First-principles data

## TiNb3S4Se4 [P3m1], at 1.5 GPa
HSE06+D3(BJ) results
density of electronic states g(E) within roughly 0.4 eV on either side of the Fermi level: 0.192 states/eV per atom
spin polarization near the Fermi level: -48.47 %
largest atomic spin magnetic moment: 0.556 Bohr magnetons

## carbon dioxide (CO2) [Fm-3m]
r2SCAN+rVV10 results
density of electronic states g(E) within roughly 0.4 eV on either side of the Fermi level: 0.625 states/eV per atom
energy relative to the R-3c phase: 3812 meV per atom